Computed values

Crystal; Space group; Case; Functional; Average Poisson strain [%]
ordered In0.5Ga0.5N; P3m1; -2% [0001] uniaxial strain; r²SCAN; 0.548
Ga3BP4; R3m; +1% uniaxial strain along [0001]; r²SCAN; -0.184
Ga2In4As3Sb3; P3m1; +0.5% [1-100] uniaxial strain; r²SCAN; -0.125
Ta2Se; P4/nmm; -0.8% uniaxial strain along [110]; r2SCAN+D3(BJ); 0.227
3R-tantalum disulfide; -; -2% [0001] uniaxial strain; r2SCAN+D3(BJ); 0.053
PdLaSi; P-6m2; +2.4% [1-100] uniaxial strain; r²SCAN; -0.948
AlGa2NP2; I-4m2; -3% [001] uniaxial strain; r²SCAN; 1.008
MoNbS3Se; P3m1; +0.75% [11-20] uniaxial strain; r2SCAN+D3(BJ); -0.166
SnPd2Ca; R-3m; +3% [1-100] uniaxial strain; r²SCAN; -1.205
CsAcTeSe; R3m; -1% uniaxial strain along [11-20]; r²SCAN; 0.271
WTiS2Te2; P-6m2; +2% [11-20] uniaxial strain; r2SCAN+rVV10; -0.427
ordered Ge0.5Si5.5C; R3m; -2.4% [0001] uniaxial strain; r²SCAN; 0.533
Al4CuAg2Ir; P3m1; +1.6% [11-20] uniaxial strain; r²SCAN; -0.514
NbTi2Si2; P4/mbm; +1.5% [110] uniaxial strain; r²SCAN; -0.412
CaClI; C2/m; +3% [001] uniaxial strain; HSE06+D3; -0.641
Ba4N2HI; R-3m; +0.75% [0001] uniaxial strain; r²SCAN; -0.166
HfS2; R-3m; -0.5% uniaxial strain along [0001]; HSE06+D3; 0.009
In3NAsSb; P3m1; -0.5% [1-100] uniaxial strain; r²SCAN; 0.173
Hg5CdTe6; P3m1; -0.8% [0001] uniaxial strain; r²SCAN; 0.248
2H-MoTe2; P63/mmc; -1.5% uniaxial strain along [1-100]; r2SCAN+rVV10; 0.338
InWTi2; P4/mmm; +3% [110] uniaxial strain; r²SCAN; -0.845
BeZnSe2; P-4m2; -2% uniaxial strain along [001]; r²SCAN; 0.673
InAl2N3; P3m1; -1% uniaxial strain along [0001]; r²SCAN; 0.211
BaAgP; P-6m2; -1.5% uniaxial strain along [0001]; HSE; 0.208